DFT results

Sr5Ca3Mn6Fe2O24 (#6) was studied in HSE06 hybrid DFT, where its calculated bandgap energy equals 0.00 eV.